First-principles data

A neutral Ag vacancy (site 1 of 3) in BaAg12 (space group C2/m) (26-atom cell) was studied in r2SCAN, where its electronic DOS in a window of about ±0.4 eV centered on the Fermi energy equals 0.272 states/eV per atom.

A neutral vacancy on the Ta sublattice in rhombohedral Al3CoTa2 (space group R-3m) (24-atom simulation cell) was studied in HSE06, where its electronic DOS in a window of about ±0.4 eV centered on the Fermi energy equals 0.476 states/eV per atom.

A neutral vanadium-on-Cu antisite defect in cubic CuRhV6 (space group Pm-3) (32-atom simulation cell) was studied in HSE06, where its electronic DOS in a window of about ±0.4 eV centered on the Fermi energy equals 0.652 states/eV per atom.

Within HSE12s, a Pt-on-Pd substitution in monoclinic Zn7Pd2Sc3 (space group C2/m) (sublattice concentration 1/6) is found to have an electronic DOS in a window of about ±0.4 eV centered on the Fermi energy of 0.547 states/eV per atom.

Within r2SCAN, cubic manganese aluminum (MnAl) (space group Pm-3m) is found to have an electronic DOS in a window of about ±0.4 eV centered on the Fermi energy of 0.511 states/eV per atom, a spin polarisation of the electronic states near the Fermi level of -37.23 % and a highest spin magnetic moment among all atomic sites of 3.327 μB. As measured, MnAl (τ, P4/mmm) has an ordered moment of 1.94 μB (for Mn).

A Rh-on-Au substitution in A15 AuNb3 (sublattice concentration 1/8) was studied in r2SCAN, where its electronic DOS in a window of about ±0.4 eV centered on the Fermi energy equals 1.095 states/eV per atom.

A neutral vacancy on the Pt sublattice (next to 8 Mg and 4 Pt) in monoclinic AuPt5Mg6 (space group P2/m) (24-atom simulation cell) was studied in HSE06, where its electronic DOS in a window of about ±0.4 eV centered on the Fermi energy equals 0.228 states/eV per atom.

An Al-on-Ge substitution in tetragonal ZnPdYGe2 (space group I-4m2) (sublattice concentration 1/10) was studied in PBEsol, where its electronic DOS in a window of about ±0.4 eV centered on the Fermi energy equals 0.231 states/eV per atom.

Within SOGGA, trigonal Ag3Li2Lu (space group P-3m1) is found to have an electronic DOS in a window of about ±0.4 eV centered on the Fermi energy of 0.467 states/eV per atom.

tetragonal Sn2YMg (space group I-42m) was studied in mTASK, where its electronic DOS in a window of about ±0.4 eV centered on the Fermi energy equals 0.176 states/eV per atom.

Within HSE06, a La-on-Y substitution in hexagonal AuYSi (space group P6_3mc) (sublattice concentration 1/8) is found to have an electronic DOS in a window of about ±0.4 eV centered on the Fermi energy of 0.320 states/eV per atom.

Neutral Kr at an interstitial site in tetragonal Al4Pd3Y2Mg (space group P-4m2) (30-atom simulation cell) was studied in HSE06, where its electronic DOS in a window of about ±0.4 eV centered on the Fermi energy equals 0.402 states/eV per atom.

A neutral N interstitial in CaPtAuAl2 (space group P4/nmm) (30-atom cell) was studied in MGGAC, where its electronic DOS in a window of about ±0.4 eV centered on the Fermi energy equals 0.422 states/eV per atom.

Within PBEsol, a neutral vacancy on the Gd sublattice in tetragonal Co2GdSi2 (space group I4/mmm) (40-atom simulation cell) is found to have an electronic DOS in a window of about ±0.4 eV centered on the Fermi energy of 0.587 states/eV per atom, a spin polarisation of the electronic states near the Fermi level of 1.31 %, a cell spin magnetic moment of 7.752 μB and a highest spin magnetic moment among all atomic sites of 7.025 μB.

Hf2AgS4 (space group Fd-3m) was studied in r2SCAN+SOC, where its electronic DOS in a window of about ±0.4 eV centered on the Fermi energy equals 0.375 states/eV per atom.

Neutral O at an interstitial site in orthorhombic SnLa5Ge2 (space group Fmmm) (32-atom simulation cell) was studied in PBEsol (remark: doubtful: this method may have relaxed the cell to another structure than the given one), where its electronic DOS in a window of about ±0.4 eV centered on the Fermi energy equals 1.000 states/eV per atom.

Neutral Li at an interstitial site in monoclinic Al5Ga3N7As (space group Cm) (32-atom simulation cell) was studied in PBEsol, where its electronic DOS in a window of about ±0.4 eV centered on the Fermi energy equals 0.105 states/eV per atom.

Within PBEsol, a vanadium-on-Nb substitution (site 3 of 6) in orthorhombic PtWNb14 (space group Cmmm) (sublattice concentration 1/28) is found to have an electronic DOS in a window of about ±0.4 eV centered on the Fermi energy of 1.018 states/eV per atom.

tetragonal Al7ZnBa2 (space group P-4m2) was studied in PBEsol, where its electronic DOS in a window of about ±0.4 eV centered on the Fermi energy equals 0.302 states/eV per atom.

cubic AuCo3N (space group Pm-3m) was studied in r2SCAN, where its electronic DOS in a window of about ±0.4 eV centered on the Fermi energy equals 0.598 states/eV per atom, its spin polarisation of the electronic states near the Fermi level equals -70.52 % and its highest spin magnetic moment among all atomic sites equals 1.668 μB.

CaSc2Zr3N6 (space group P-1) was studied in PBEsol (remark: doubtful: it relaxed to a cell whose proportions differ from the given one's by over 8%), where its electronic DOS in a window of about ±0.4 eV centered on the Fermi energy equals 0.200 states/eV per atom.

An As-on-Mo substitution (6-fold site) in tetragonal Mo3B2 (space group P4/mbm) (sublattice concentration 1/18) was studied in r2SCAN, where its electronic DOS in a window of about ±0.4 eV centered on the Fermi energy equals 0.483 states/eV per atom.

monoclinic AuTeSe (space group P2/c) was studied in LDA, where its electronic DOS in a window of about ±0.4 eV centered on the Fermi energy equals 0.359 states/eV per atom.

Within r2SCAN, a neutral Ti vacancy (site 3 of 4) in HfTi7N8 (space group Cmmm) (32-atom cell) is found to have an electronic DOS in a window of about ±0.4 eV centered on the Fermi energy of 0.360 states/eV per atom.